Calculated properties

* amorphous HfO2 with 6.7 OH per nm², reaction O-H* + HfCp(OMe)3 → O-Hf(OMe)3* + CpH (HfCp(OMe)3 = (cyclopentadienyl)trimethoxohafnium) at a full inhibitor layer of (dimethylamino)trimethylsilane (bound by SiMe3(NMe2) + H* → SiC3H9* + C2H7N; 2.5 per nm²), 1.19 nm² cell: r2SCAN+rVV10 (remark: one patch of a glass that a learned potential made) reacting H···C separation at the transition state 1.25 Å, reacting Hf···O separation at the transition state 2.18 Å, reacting O···H separation at the transition state 1.44 Å, rTS(Hf–C), shortest of 5 reacting contacts 2.57 Å, reacting hafnium–carbon distance at the transition state, longest of 5 2.65 Å
* a-SiO2 (4.1 OH/nm²), reaction O-H* + Ru(EtCp)2 → O-Ru(EtCp)* + EtCpH (Ru(EtCp)2 = bis(ethylcyclopentadienyl)ruthenium) at a full inhibitor layer of (dimethylamino)dimethyl(octyl)silane (bound by SiMe2(nOct)(NMe2) + H* → SiC10H23* + C2H7N; 2.8 per nm²), less one molecule per cell,, 1.45 nm² cell: r2SCAN+rVV10 (remark: an unconfirmed saddle; one patch of a glass that a learned potential made; the reference layer relaxed to a lower form; the slab has a lower form) reacting H···C separation at the transition state 1.10 Å, reacting Ru···O separation at the transition state 2.85 Å, reacting O···H separation at the transition state 2.03 Å, rTS(Ru–C), shortest of 5 reacting contacts 2.17 Å, reacting ruthenium–carbon distance at the transition state, longest of 5 2.44 Å